Calculations on TaSiC2 [P6_3mc, No. 186] with SevenNet-l3i5 (machine-learned potential) yield a bulk elastic modulus of 199 GPa.
Calculations on HfTiSi4 [F222, No. 22] with PET-OMat-S (machine-learned potential) yield a bulk elastic modulus of 134 GPa.
With PBEsol, we obtain for CsRbZn2Br6 [P-6m2, No. 187] a bulk elastic modulus of 16 GPa.
Calculations on MgZnO2 [P-4m2, No. 115] with PBE yield a bulk elastic modulus of 121 GPa.